First-principles data

[r²SCAN] InPdZr6 in Pm-3, neutral Zr antisite on the In site, 32-atom cell: density of states within about 0.4 eV of the Fermi level = 1.110 states/eV per atom